Calculations on amorphous Mo60Si15N25 (melt-quenched, atoms at rest) with r2SCAN + Kubo-Greenwood on PBEsol geometries (remark: this method missed its lab check on glasses; a learned potential made the glass) yield a ρ0 of 170 uOhm cm. Calculations on Al₃Sc with an amorphous structure (melt-quenched, static structure) with LDA + Kubo-Greenwood on PBEsol geometries (remark: the same calculation in r2SCAN missed its lab check on glasses; a learned potential made the glass) yield a ρ0 of 111 uOhm cm. Calculations on randomly distributed Cu vacancies in copper dialuminide (CuAl₂) [I4/mcm] (c = 6.2/100 per lattice site, or 19% relative to Cu sites only, static ions, directional average) with LDA + Kubo-Greenwood on PBEsol geometries (remark: not checked against measurements) yield a residual electrical resistivity of 10.1 uOhm cm and a concentration-normalised residual resistivity of the defects of 1.6 μΩ cm per % of sites. With r2SCAN + Kubo-Greenwood on PBEsol geometries, we obtain for site-exchange disorder in nickel monoaluminide (NiAl) [Pm3̄m] (chemical long-range order 0.51 on a scale from 0 for random to 1 for ordered, stationary atoms, mean over directions) (remark: not checked against measurements; a cell changed shape, which a film might not allow) a residual electrical resistivity of 73.4 uOhm cm. Calculations on site-exchange disorder in CuAl [C2/m] (chemical long-range order 0.50 on a scale from 0 for random to 1 for ordered, stationary atoms, mean over directions) with PBEsol + Kubo-Greenwood (remark: not checked against measurements; not fully relaxed) yield a residual electrical resistivity of 38.3 uOhm cm. With LDA + Kubo-Greenwood on PBEsol geometries, we obtain for randomly distributed substitutional Al on Rh sites in rhodium aluminide (RhAl) [Pm3̄m] (c = 2.8/100 per lattice site, or 6% relative to Rh sites only, static ions, directional average) (remark: not checked against measurements) a residual electrical resistivity of 49.2 uOhm cm and a concentration-normalised residual resistivity of the defects of 17 μΩ cm per % of sites. Calculations on randomly distributed substitutional B on Si sites in tungsten disilicide (WSi₂) [I4/mmm] (c = 5.8/100 per lattice site, or 9% relative to Si sites only, static ions, directional average) with PBEsol + Kubo-Greenwood (remark: not checked against measurements; over 15% unsure, as the sampled cells differ; the extrapolation to zero broadening is over 20% unsure; the host has few or slow carriers, so it may be off severalfold) yield a residual electrical resistivity of 25.6 uOhm cm and a concentration-normalised residual resistivity of the defects of 4.4 μΩ cm per % of sites. With r2SCAN + Kubo-Greenwood on PBEsol geometries, we obtain for amorphous Ru20Al80 (melt-quenched, atoms at rest) (remark: this method missed its lab check on glasses; a learned potential made the glass) a ρ0 of 224 uOhm cm. Calculations on site-exchange disorder in nickel disilicide (NiSi₂) [Fm3̄m] (chemical long-range order 0.50 on a scale from 0 for random to 1 for ordered, stationary atoms, mean over directions) with LDA + Kubo-Greenwood on PBEsol geometries (remark: not checked against measurements; a cell changed shape, which a film might not allow; not fully relaxed) yield a residual electrical resistivity of 108 uOhm cm. With PBEsol + Kubo-Greenwood, we obtain for site-exchange disorder in Al₅Mo [R3̄c] (chemical long-range order 0.74 on a scale from 0 for random to 1 for ordered, stationary atoms, mean over directions) (remark: not checked against measurements) a residual electrical resistivity of 220 uOhm cm. Calculations on a random distribution of interstitial hydrogen in molybdenum (Mo) [Im3̄m] (c = 12.0/100 per lattice site, no phonons, direction-averaged) with LDA + Kubo-Greenwood on PBEsol geometries (remark: not checked against measurements) yield a residual electrical resistivity of 9.5 uOhm cm and a concentration-normalised residual resistivity of the defects of 0.79 μΩ cm per % of sites. With PBEsol + Kubo-Greenwood, we obtain for randomly placed Al atoms on Ta sites in Ta2N [P-3m1] (3.0 per 100 lattice sites, or 5% of the Ta sites, atoms at rest, averaged over directions) (remark: not checked against measurements) a residual electrical resistivity of 26.2 uOhm cm and a concentration-normalised residual resistivity of the defects of 8.6 μΩ cm per % of sites. Calculations on randomly distributed substitutional Mo on Si sites in trimolybdenum silicide (Mo₃Si) [Pm3̄n] (c = 12.0/100 per lattice site, or 48% relative to Si sites only, static ions, directional average) with LDA + Kubo-Greenwood on PBEsol geometries (remark: not checked against measurements) yield a residual electrical resistivity of 70.9 uOhm cm and a concentration-normalised residual resistivity of the defects of 5.9 μΩ cm per % of sites.